r2SCAN+rVV10 gives non-crystalline In0.58Ga0.24Mg0.18Ox (remark: a learned potential made the glass; this method failed its lab check; its conductivities tend to be low) an Allen-Feldman thermal conductivity at 600 K of 0.912 W m-1 K-1.
r2SCAN+rVV10 predicts that non-crystalline Sb–S (32 at.% Sb and 68 at.% S) (remark: a learned potential made the glass; this method failed its lab check; its conductivities tend to be low) has an Allen-Feldman thermal conductivity at 100 K of 0.161 W m-1 K-1, an Allen-Feldman thermal conductivity at 150 K of 0.180 W m-1 K-1, an Allen-Feldman thermal conductivity at 200 K of 0.190 W m-1 K-1, an Allen-Feldman thermal conductivity at 250 K of 0.195 W m-1 K-1, an Allen-Feldman thermal conductivity at 400 K of 0.202 W m-1 K-1 and an Allen-Feldman thermal conductivity at 500 K of 0.203 W m-1 K-1.